Computed values

r2SCAN+rVV10 gives a film of hexagonal InN(11-20) on cubic SiGe(110) a work of separation per unit area of 2.40 J m⁻², a minimum distance across the interface d_min of 1.73 Å and an interface dipole potential of -0.86 eV. r2SCAN+rVV10 predicts that a film of hexagonal Nb2AlC(0001) on orthorhombic Ni3B(010) has a work of separation per unit area of 5.69 J m⁻², a minimum distance across the interface d_min of 2.40 Å and a ΔΦ (Nb2AlC relative to Ni3B) of -0.10 eV.